Calculated properties

Crystal, Case, Theory, Workfunction [eV]
Co, "thin film exposing the (111) face, approximately 10 Å thick", revPBE, 4.96